Simulation summary

## In-Ga-O in the amorphous phase (In:Ga at. ratio 3:1), O atom (bonded to 3 In and 1 Ga at 2.08 to 2.14 Å), non-defective cell, melt-quench realization 2
DFT-r2SCAN results
remark: such values missed their lab check; a learned potential made the glass
C_Q(¹⁷O): -2.13 MHz
ηQ: 0.71